Calculated properties

We ran r²SCAN+D3(BJ) on Ag2N2C2SO [No. 6] (remark: without LO-TO splitting) and found that its top optical phonon is 2215 cm-1.